First-principles data

At the r²SCAN level, Li6Co3O7 (P-31m) shows a D_calc of 3.68 g/cm³, an energy relative to competing phases of 107 meV atom⁻¹ and an atomization energy per atom of 4.40 eV atom⁻¹.
At the r²SCAN level, O6 Sr2 Ta1 Yb1 (P2₁/c, no. 14) shows a D_calc of 7.51 g/cm³, an energy relative to competing phases of -55 meV atom⁻¹ and an atomization energy per atom of 6.44 eV atom⁻¹.
According to r²SCAN, Ca1 K1 Mn2 O5 (P4/mmm, no. 123) has a D_calc of 4.20 g/cm³ and an atomization energy per atom of 4.92 eV atom⁻¹.
At the r2SCAN+rVV10 level, Mg1 Se4 Sn1 Tl2 (I4̄2m, no. 121) shows a D_calc of 6.54 g/cm³ and an atomization energy per atom of 3.33 eV atom⁻¹.